At the GGA-PBEsol level, Si randomly substituted for Ti in orthorhombic TiSi (Pnma, no. 62) (defect-to-lattice-site ratio 6.2:100, corresponding to 12% of the titanium positions) (remark: many defects may have changed form on relaxing) shows a typical distance from Ti to the nearest Ti of 3.15 Å, a typical distance from Ti to the nearest Si of 2.54 Å and a typical distance from Si to the nearest Si of 2.38 Å.